{"formula": "amorphous SiO2 slab bearing 4.1 OH per square nanometer of surface", "case": "band of the C-C stretch of CH3 bonded to C (the lower in wavenumber of 2 such; 2 modes per cell) at the reacting site after the step O-H* + SiMe3(NEt2) → O-SiMe2(NEt2)* + CH4, cell area 1.5 nm²", "xc": "rev-vdW-DF2", "remark": "one small patch, and a learned potential made the glass; the product may have lower forms", "mean length of the stretching bonds [Å]": 1.529}